First-principles data

crystal & case & theory & remark & segregation energy of Ca from the film's middle, negative if favorable [eV per Ca] \\
\hline
substrate-free ultrathin film of anatase-type TiO$_{2}$ (parent space group I41/amd, (101) orientation, 6 cation layers) & 2×1 supercell, non-passivated, 1 Ca_Ti and 1 V_O in each 39 Å² cell, dopants placed in the outermost cation layer & LDA on r2SCAN+rVV10 geometries & the same calculation in r2SCAN+rVV10 missed its lab check & -1.140 \\
free-standing ($\bar{1}$11) slab of monoclinic (P21/c) Hf$_{0.5}$Zr$_{0.5}$O$_{2}$ with 6 cation layers & alternate hafnium and zirconium planes, bare faces, 1 calcium in place of hafnium and 1 oxygen vacancy per 44 Å² cell, dopants in the second cation layer & r2SCAN+rVV10 & this method missed its lab check; includes a move of the O vacancy to the surface & -1.001 \\